Computed values

crystal  space group  case  functional  phonon thermal conductivity along c at 300 K from Boltzmann transport calculations with the HSE06 hybrid functional [W/m-K]  measured
V6BiLuLa4O24  C2  temperature: 300  hybrid DFT (HSE06)  1.43  -
CuAu-ordered InCuS2  -  temperature: 300  hybrid DFT (HSE06)  9.11  InCuS2 (chalcopyrite, I-42d): thermal conductivity = 0.037 W/(cm K)
zincblende MgTe  -  temperature: 300  hybrid DFT (HSE06)  17.78  -
Sc3AsSe3  Pm-3m  temperature: 300  hybrid DFT (HSE06)  6.99  -
Be2CuBS4  I-42m  temperature: 300  hybrid DFT (HSE06)  22.31  -
Ca2Ge3O8  R-3m  temperature: 300  hybrid DFT (HSE06)  11.88  -
MgSiF6  P312  temperature: 300  hybrid DFT (HSE06)  10.78  -
θ-Al2O3  C2/m  temperature: 300, grain: 1  hybrid DFT (HSE06)  33.91  Al2O3 (sapphire, R-3c): thermal conductivity = 0.4 W/(cm K) (single crystal, along c, 300 K)
Cu2Pt2O3  I41/amd  temperature: 300  hybrid DFT (HSE06)  27.44  -
chalcopyrite AlCuS2  I-42d  temperature: 300  hybrid DFT (HSE06)  6.13  -
Al2Zr2GeO6(BO3)2  C2  temperature: 300  hybrid DFT (HSE06)  8.94  -
La2Se3O9  P-1  temperature: 300  hybrid DFT (HSE06)  1.13  -